Computed values

## amorphous In-Ga-Zn oxide (In:Ga:Zn = 4:1:1), In atom (bonded to 5 O; 3.72 Å from the defect) at an O vacancy holding one H (charge +1; as H on metal; the missing O was bonded to 4 In; nearest metals In at 2.0 Å, In at 2.3 Å, In at 2.6 Å, In at 2.6 Å and In at 3.5 Å)
HSE06 on r²SCAN geometries results
remark: such values missed their lab check, which had only other elements; a learned potential made the glass
C_Q(¹¹⁵In): -91 MHz

## amorphous form of InGaZnO4, In atom (bonded to 6 O; 3.76 Å from the defect) at interstitial H (charge -1; as a hydroxyl; nearest metals Zn at 2.4 Å, Ga at 2.4 Å, Zn at 2.7 Å, In at 3.1 Å and In at 3.3 Å)
HSE06 on r²SCAN geometries results
remark: such values missed their lab check, which had only other elements; a learned potential made the glass; metals trap two of the electrons, and in HSE06 such forms are almost never as stable as charge +1; includes a lasting rearrangement of the glass
C_Q(¹¹⁵In): -274 MHz

## amorphous In-Ga oxide (In:Ga = 3:1), In atom (bonded to 6 O at 2.07 to 2.27 Å), defect-free, quenched sample 4
r²SCAN results
remark: such values missed their lab check, which had only other elements; a learned potential made the glass
C_Q(¹¹⁵In): -215 MHz
EFG asymmetry parameter η: 0.81

## amorphous In-Ga-Zn oxide (In:Ga:Zn = 4:2:3), In atom (bonded to 5 O at 2.07 to 2.19 Å), defect-free, quenched sample 5
HSE06 on r²SCAN geometries results
remark: such values missed their lab check, which had only other elements; a learned potential made the glass
C_Q(¹¹⁵In): 108 MHz

## In-Zn-O in the amorphous phase (In:Zn at. ratio 1:1), In atom (bonded to 5 O at 2.01 to 2.35 Å), quenched structure 2, no defects
r²SCAN with semicore states results
remark: such values missed their lab check, which had only other elements; a learned potential made the glass; the sign means little, as η is near 1
C_Q(¹¹⁵In): 234 MHz

## amorphous In-Zn oxide (In:Zn = 1:3), In atom (bonded to 5 O; to 6 O without the defect; 2.46 Å from the defect) at an O vacancy holding one H (charge -1; as H on metal; the missing O was bonded to 1 In and 3 Zn; nearest metals Zn at 2.0 Å, Zn at 2.1 Å, Zn at 2.4 Å, In at 2.5 Å and Zn at 3.1 Å)
r²SCAN results
remark: such values missed their lab check, which had only other elements; a learned potential made the glass; it may ionize in a larger cell; metals trap two of the electrons, and in HSE06 such forms are almost never as stable as charge +1; includes a lasting rearrangement of the glass
C_Q(¹¹⁵In): 327 MHz
EFG asymmetry parameter η: 0.23

## amorphous mixed oxide of indium, gallium and zinc in the atomic proportions 2:1:2, In atom (bonded to 5 O at 2.05 to 2.31 Å), quenched structure 1, no defects
LAK on r²SCAN geometries results
remark: such values missed their lab check, which had only other elements; a learned potential made the glass
C_Q(¹¹⁵In): -118 MHz

## amorphous mixed oxide of indium, gallium and zinc in the atomic proportions 2:1:1, In atom (bonded to 6 O at 2.11 to 2.30 Å), quenched structure 4, no defects
HSE06 on r²SCAN geometries results
remark: such values missed their lab check, which had only other elements; a learned potential made the glass
C_Q(¹¹⁵In): 178 MHz

## amorphous form of In2O3, In atom (bonded to 5 O and 1 H; to 5 O without the defect; 2.25 Å from the defect) at an O vacancy holding one H (charge +1; as H on metal; the missing O was bonded to 4 In; nearest metals In at 1.8 Å, In at 2.6 Å, In at 2.6 Å, In at 3.6 Å and In at 3.6 Å)
r²SCAN results
remark: such values missed their lab check, which had only other elements; a learned potential made the glass; includes a lasting rearrangement of the glass
C_Q(¹¹⁵In): -329 MHz
EFG asymmetry parameter η: 0.25

## amorphous mixed oxide of indium, gallium and zinc in the atomic proportions 3:1:1, In atom (bonded to 6 O at 2.12 to 2.35 Å), quenched structure 2, no defects
HSE06 on r²SCAN geometries results
remark: such values missed their lab check, which had only other elements; a learned potential made the glass
C_Q(¹¹⁵In): 174 MHz

## amorphous mixed oxide of indium, gallium and zinc in the atomic proportions 1:1:2, In atom (bonded to 6 O; 3.55 Å from the defect) at an O vacancy holding two H (charge +2; as one H on metal and a hydroxyl; the missing O was bonded to 2 In and 2 Zn; nearest metals In at 2.0 Å, Zn at 2.5 Å, In at 2.8 Å, Zn at 3.1 Å and Zn at 3.5 Å)
HSE06 on r²SCAN geometries results
remark: such values missed their lab check, which had only other elements; a learned potential made the glass
C_Q(¹¹⁵In): -188 MHz

## In-Ga-O in the amorphous phase (In:Ga at. ratio 1:1), In atom (bonded to 6 O at 2.10 to 2.28 Å), quenched structure 1, no defects
r²SCAN results
remark: such values missed their lab check, which had only other elements; a learned potential made the glass
C_Q(¹¹⁵In): 104 MHz
EFG asymmetry parameter η: 0.70

## amorphous mixed oxide of indium, gallium and zinc in the atomic proportions 2:3:1, In atom (bonded to 5 O; 3.34 Å from the defect) at an O vacancy holding one H (charge +1; as H on metal; the missing O was bonded to 2 In and 1 Ga; nearest metals Ga at 1.7 Å, In at 2.1 Å, In at 3.3 Å, In at 3.5 Å and Ga at 3.6 Å)
LAK on r²SCAN geometries results
remark: such values missed their lab check, which had only other elements; a learned potential made the glass
C_Q(¹¹⁵In): 340 MHz

## amorphous mixed oxide of indium, gallium and zinc in the atomic proportions 10:1:1, In atom (bonded to 5 O; 2.91 Å from the defect) at interstitial H (charge +1; as a hydroxyl; nearest metals Zn at 2.2 Å, In at 2.5 Å, In at 2.6 Å, In at 2.7 Å and In at 2.9 Å)
LAK on r²SCAN geometries results
remark: such values missed their lab check, which had only other elements; a learned potential made the glass
C_Q(¹¹⁵In): 198 MHz

## amorphous mixed oxide of indium, gallium and zinc in the atomic proportions 3:1:2, In atom (bonded to 6 O; 3.81 Å from the defect) at an O vacancy holding one H (charge +1; as H on metal; the missing O was bonded to 2 In, 1 Ga and 1 Zn; nearest metals In at 2.0 Å, In at 2.2 Å, Ga at 2.3 Å, Zn at 2.9 Å and Ga at 3.3 Å)
r²SCAN results
remark: such values missed their lab check, which had only other elements; a learned potential made the glass
C_Q(¹¹⁵In): 396 MHz
EFG asymmetry parameter η: 0.73